Calculated properties

BaMgO2 (I-42d) by a learned potential, on a structure that the potential relaxed and DFT didn't -> volume of the MLFF-optimized structure without DFT optimization 15.96 Å3/atom, formation energy from a machine-learning potential on its own relaxed structure without DFT relaxation -2.836 eV per atom, MLIP energy above competing phases (MLIP-relaxed structure, no DFT relaxation) 163 meV per atom
(001)-oriented Co2Be surface (I4/mmm, No. 139) by r2SCAN meta-GGA -> specific surface energy 2.33 J/m^2